| Formula | Symmetry | System | Functional | Remark | Result |
|---|---|---|---|---|---|
| MgInB4 | P6/mmm | - | r2SCAN meta-GGA | - | ρ_calc 4.888 g/cm³; avg. NN distance r_NN 2.065 Å; cell parameter a 3.143 Å; lattice parameter c 7.241 Å; ⟨d_NN⟩ (In site, 12-fold coordination) 2.638 Å |
| tetragonal In₃B₂Sb₅ | I4̄m2 | - | r2SCAN meta-GGA | - | volume per atom 27.6 Å³/atom |
| MoCo3Si2 | P4/mmm | - | DFT (PBEsol) | without LO-TO splitting | highest phonon wavenumber at q = 0 (without LO–TO splitting) 390 cm^-1 |
| cubic CuMo₃ | Pm3̄n | - | PET-OMat-S (machine-learned potential) | without LO-TO splitting | highest phonon wavenumber at q = 0 (without LO–TO splitting) 260 cm^-1 |
| trigonal Zn₄Hg₃CdSe₈ | P3m1 | (101̄0) biaxial strain, ε = +0.8% | HSE06 hybrid DFT | - | calculated smallest direct gap 0.636 eV; elastic strain energy 0.935 meV/atom; average of the two in-plane principal stresses (tension taken as positive) 0.714 GPa |
| cubic NiV₃N | Pm3̄m | lattice fixed to that of V₃PtN | HSE06 hybrid DFT | - | total magnetic moment per atom 0.65 μB/atom |
| monoclinic LuAlLa₂O₆ | Pm | ε_[001] = +2%, uniaxial | PET-OMat-S (machine-learned potential) | - | elastic strain energy 0.231 meV/atom; axial stress under uniaxial loading (tensile positive) 0.488 GPa |
| orthorhombic MnCuIn₂S₄ | Pmm2 | - | r2SCAN meta-GGA | - | total magnetic moment per atom 0.54 μB/atom |
| SrSnS3 | Pm-3m | - | r2SCAN meta-GGA | - | density of states N(E) averaged over approximately E_F ± 0.2 eV 0.395 states/eV per atom |
| Ag6Si | R-3m | - | DFT (PBEsol) | - | formation energy per atom 0.09 eV per atom |
| monoclinic PbHgMg₄Se₄Te₂ | Cm | (010) biaxial strain, ε = -1.5% | rSCAN | - | hole conductivity effective mass (directional harmonic mean) 1.266 m_e |
| Mn2PtIn | F-43m | - | MACE-MPA-0 (machine-learned potential) | without LO-TO splitting | highest phonon wavenumber at q = 0 (without LO–TO splitting) 173 cm^-1 |